antifluorite Na2O by optB88-vdW (remark: doubtful) → reciprocal of the direction-averaged inverse hole effective mass 1.222 m₀
H4HfV2 (I41/a), -0.5% biaxial strain in the (001) plane by PET-OMat-S (machine-learned potential) → E(ε) − E(0) 0.328 meV per atom, average in-plane normal stress (+ tensile, − compressive) -1.286 GPa